Calculated properties

With DFT (PBEsol), we obtain for Na4SeSO8 [F222, No. 22] (uniaxially strained by -3.6% along [100], zero transverse strain) (remark: doubtful) a hole effective mass (harmonic mean over directions) of 4.350 mₑ. With PET-OMat-S (machine-learned potential), we obtain for K6ZnTe4 [P63mc, No. 186] an elastic modulus C44 of 7.29 GPa, a Hill-averaged Poisson ratio of 0.300, an aggregate compressional wave velocity VP of 2.850 km s⁻¹, a S-wave velocity of the polycrystalline material of 1.522 km s⁻¹ and a θD^el of 147.7 K. With revPBE, we obtain for ScGaAlN3 [Imm2, No. 44] an atomic volume of 10.1 A^3/atom. Calculations on Li2TiWO6 [R3, No. 146] with DFT (PBEsol) yield a lowest optical phonon frequency at Γ (imaginary shown as negative) of 174.8 cm-1, a one-third of the trace of the high-frequency dielectric tensor of 4.701, a long-wavelength index of refraction (isotropic average) of 2.168 and a ne − no of -0.451. With DFT (PBE), we obtain for Mn4Al3B2 [P4/mmm] a heat of formation of -0.30 eV per atom. With HSE06 hybrid DFT, we obtain for ordered Zn0.5Hg0.5S [P-4m2, No. 115] (uniaxial strain ∥ [100]: -0.75%) a calculated min. direct gap of 1.625 eV. Calculations on H2TaNbO6 [R3, No. 146] with DFT (PBE) (remark: doubtful) yield a hole effective mass (harmonic mean over directions) of 2.183 mₑ. Calculations on rutile HfO2 [P42/mnm] with DFT (PBEsol) yield a lowest optical phonon frequency at Γ (imaginary shown as negative) of 96.33 cm-1.